DFT results

MACE-MPA-0 (machine-learned potential) predicts that ordered In0.4Ga0.2Al0.4P (#8) (+0.75% biaxial strain in the (100) plane) has a cell volume per atom of 23 Å³ per atom. revTPSS predicts that PbSiC2 (Pmm2) has a computed VBM–CBM gap of 0.0 eV.